First-principles data

InGaZnO₄ in the amorphous phase, In atom (bonded to 6 O; 3.87 Å from the defect) at an O vacancy holding one H (charge +1; as H on metal; the missing O was bonded to 1 Ga and 3 Zn; nearest metals Zn at 1.8 Å, Zn at 1.9 Å, Zn at 2.6 Å, Ga at 3.0 Å and In at 3.4 Å) by LAK on r2SCAN geometries (remark: such values missed their lab check, which had only other elements; a learned potential made the glass; the sign means little, as η is near 1) => ¹¹⁵In C_Q 164 MHz